Computed values

formula	symmetry	method	calculated band gap [eV]	expt.
rhombohedral lanthanum gallate	-	HSE	5.47	LaGaO3 (orthorhombic perovskite, Pnma): band gap = 4.4 eV
PbSn3O4	#129	HSE	1.02	-